1. F|Ge2|CH3 at −2.5% strain with 22×10¹² holes per cm²: our DFT code (LDA, charged gate) Stark-induced change in the band gap 12 meV, applied gate bias -4.44 V, capacitance-equivalent oxide thickness 1.76 nm
2. H|Ge1Si1|Br at −1.5% strain with 17×10¹² holes per cm²: Quantum ESPRESSO (PBE, charged gate) Stark-induced change in the band gap 36 meV, capacitance-equivalent oxide thickness 1.67 nm
3. H|Ge2Si1|H at −1% strain with 5×10¹² electrons per cm²: our DFT code (LDA, charged gate) Stark-induced change in the band gap 26 meV, applied gate bias 1.25 V, capacitance-equivalent oxide thickness 1.83 nm
4. Br|Ge1Si2|H with 24×10¹² electrons per cm²: our DFT code (LDA, rigid bands) Stark-induced change in the band gap 95 meV, applied gate bias 0.971 V, capacitance-equivalent oxide thickness 1.43 nm